Calculated properties

Formula & Space group & Case & Theory & Result \\
\hline
AlSc & Pm-3m, #221 & bound O–vacancy pair, with the vacancy on the Al site,, O coordination: 1 Al + 4 Sc & DFT (r2SCAN) & lowest of the three local vibrational mode energies of O (host atoms fixed) 48 meV; second-lowest of the three local vibrational mode energies of O (host atoms fixed) 48 meV; highest vibrational mode energy ħω of O (host atoms fixed) 61 meV \\
CoSi & P2_13, #198 & bound O–vacancy pair, with the vacancy on the Co site,, O coordination: 2 Si + 1 Co & DFT (r2SCAN) & lowest of the three local vibrational mode energies of O (host atoms fixed) 56 meV; second-lowest of the three local vibrational mode energies of O (host atoms fixed) 63 meV; highest vibrational mode energy ħω of O (host atoms fixed) 68 meV \\
TiN & Fm-3m, #225 & bound O–vacancy pair, with the vacancy on the Ti site,, O coordination: 3 Ti + 4 N & DFT (r2SCAN) & lowest of the three local vibrational mode energies of O (host atoms fixed) 61 meV; second-lowest of the three local vibrational mode energies of O (host atoms fixed) 77 meV; highest vibrational mode energy ħω of O (host atoms fixed) 77 meV \\
Al & Fm-3m, #225 & O interstitial migration, rate-limiting transition state for 3D diffusion, O adjacent to 4 Al & DFT (r2SCAN) & vibrational quantum of O for the lower of two modes orthogonal to the reaction coordinate (rigid host) 36 meV; upper local-mode energy ħω_⊥ of oxygen transverse to the path (frozen host) 77 meV \\
Ni2Si & Pnma, #62 & O interstitial, energetically preferred site, O with 2 Si and 4 Ni neighbors & DFT (r2SCAN) & lowest of the three local vibrational mode energies of O (host atoms fixed) 22 meV; second-lowest of the three local vibrational mode energies of O (host atoms fixed) 44 meV; highest vibrational mode energy ħω of O (host atoms fixed) 73 meV \\
Ti2N & P42/mnm & interstitial O, most stable site, O next to 6 Ti and 2 N & DFT (r2SCAN) & lowest of the three local vibrational mode energies of O (host atoms fixed) 34 meV; second-lowest of the three local vibrational mode energies of O (host atoms fixed) 48 meV; highest vibrational mode energy ħω of O (host atoms fixed) 78 meV \\
Al3Ru2 & I4/mmm, #139 & O interstitial migration, highest-energy TS for 3D migration, O coordination: 3 Al + 2 Ru & DFT (r2SCAN) & vibrational quantum of O for the lower of two modes orthogonal to the reaction coordinate (rigid host) 67 meV; upper local-mode energy ħω_⊥ of oxygen transverse to the path (frozen host) 90 meV \\
Co & Fm-3m & O migration by the interstitial mechanism, ferromagnetic, at the highest saddle for diffusion in three dimensions, O next to 4 Co & RPBE & vibrational quantum of O for the lower of two modes orthogonal to the reaction coordinate (rigid host) 72 meV; upper local-mode energy ħω_⊥ of oxygen transverse to the path (frozen host) 72 meV \\
Os & P6_3/mmc, #194 & one oxygen atom captured by a single vacancy, O in 3-fold Os coordination & DFT (r2SCAN) & lowest of the three local vibrational mode energies of O (host atoms fixed) 65 meV; second-lowest of the three local vibrational mode energies of O (host atoms fixed) 65 meV; highest vibrational mode energy ħω of O (host atoms fixed) 68 meV \\
TiSi2 & Cmcm, #63 & O interstitial, energetically preferred site, O with 2 Si and 2 Ti neighbors & DFT (r2SCAN) & lowest of the three local vibrational mode energies of O (host atoms fixed) 44 meV; second-lowest of the three local vibrational mode energies of O (host atoms fixed) 65 meV; highest vibrational mode energy ħω of O (host atoms fixed) 79 meV \\
Ti5Si3 & P6_3/mcm, #193 & O interstitial migration, highest-energy TS for 3D migration, O coordination: 2 Si + 3 Ti & DFT (r2SCAN) & vibrational quantum of O for the lower of two modes orthogonal to the reaction coordinate (rigid host) 47 meV; upper local-mode energy ħω_⊥ of oxygen transverse to the path (frozen host) 68 meV \\
TaN & P-6m2, #187 & bound O–vacancy pair, with the vacancy on the Ta site,, O coordination: 2 Ta + 4 N & DFT (r2SCAN) & lowest of the three local vibrational mode energies of O (host atoms fixed) 53 meV; second-lowest of the three local vibrational mode energies of O (host atoms fixed) 76 meV; highest vibrational mode energy ħω of O (host atoms fixed) 98 meV \\
Ti2AlC & P63/mmc & O trapped at a vacancy of Ti, O next to 3 Ti, one Al atom moved from its own site to a site of Ti & DFT (r2SCAN) & lowest of the three local vibrational mode energies of O (host atoms fixed) 46 meV; second-lowest of the three local vibrational mode energies of O (host atoms fixed) 47 meV; highest vibrational mode energy ħω of O (host atoms fixed) 57 meV \\
Pd2Si & P-62m, #189 & bound O–vacancy pair, with the vacancy on the Pd site,, energetically preferred Pd site, 2 Si in the coordination shell of O & DFT (r2SCAN) & lowest of the three local vibrational mode energies of O (host atoms fixed) 29 meV; second-lowest of the three local vibrational mode energies of O (host atoms fixed) 48 meV; highest vibrational mode energy ħω of O (host atoms fixed) 77 meV \\
Au & Fm-3m, #225 & one oxygen atom captured by a single vacancy, O in 3-fold Au coordination & DFT (r2SCAN) & lowest of the three local vibrational mode energies of O (host atoms fixed) 34 meV; second-lowest of the three local vibrational mode energies of O (host atoms fixed) 38 meV; highest vibrational mode energy ħω of O (host atoms fixed) 38 meV \\
Ru & P6_3/mmc, #194 & O interstitial, O at its preferred site, with 4 Ru in its coordination shell & DFT (r2SCAN) & lowest of the three local vibrational mode energies of O (host atoms fixed) 78 meV; second-lowest of the three local vibrational mode energies of O (host atoms fixed) 78 meV; highest vibrational mode energy ħω of O (host atoms fixed) 94 meV \\